Simulation summary

Formula, Symmetry, Theory, Remark, Formation energy per atom [eV/atom]
LaPSeSr, "R3m, no. 160", r2SCAN meta-GGA, -, -2.04
HgPdZr4, "P4/mmm, no. 123", r2SCAN meta-GGA, -, -0.36
AsBaPd, "P-6m2, no. 187", GGA-PBEsol, -, -0.95
Ca2Zn3Al, Cm, HSE06 hybrid DFT, -, -0.28
HfZr3Ga4Sb4, I4mm, HSE06 hybrid DFT, -, -0.49
Sc4Si3, "I-43d, no. 220", SG4, -, -0.80
InLaSe3, "P21/m, no. 11", HSE06 hybrid DFT, doubtful: it includes the strain energy of another functional's geometry, -1.40
N4RuTiW2, "Pmm2, no. 25", MACE-MPA-0 (machine-learned potential), -, -0.41
Mg2S3Zn, "P-3m1, no. 164", HSE06 hybrid DFT, doubtful: it includes the strain energy of another functional's geometry, -1.25
As2NbSi2Ti, "P4mm, no. 99", r2SCAN meta-GGA, -, -0.67
CaAgAsO4, Cmcm, vdW-DF-cx, -, -1.76
LaSeSnY, "R3m, no. 160", HSE06 hybrid DFT, doubtful: it includes the strain energy of another functional's geometry, -1.48
AlMg5Pd, "P4/mmm, no. 123", BLYP, -, -0.33
GeSbSc, "P4/nmm, no. 129", PET-OMat-S (machine-learned potential), -, -0.49
C5Ta2V2W, "P3m1, no. 156", r2SCAN meta-GGA, -, -0.21
Ba3C4La, "I4/mmm, no. 139", GGA-PBEsol, "doubtful: a missing or small moment may come from starting with too little spin, or none", 1.13
LuP6Y3Zr2, "Amm2, no. 38", r²SCAN+SOC, -, -1.73
AgInSe3SnTe, "P1, no. 1", HSE06 hybrid DFT, -, -0.44
GaLi2Te4Y, "I-4, no. 82", PET-OMat-S (machine-learned potential), -, -0.86
LuBi2O4Cl, P4/mmm, GGA-PBEsol, -, -2.08
GeMgS4Tl2, "I-42m, no. 121", HSE06 hybrid DFT, -, -0.70
AsBiO6Sr, "P312, no. 149", MACE-MPA-0 (machine-learned potential), -, -1.72
GeSi5Sn2, "P3m1, no. 156", HSE06 hybrid DFT, -, 0.15
NaCu2AsTe4, I-42m, PBEsol+D3, doubtful: it includes the strain energy of another functional's geometry, -0.05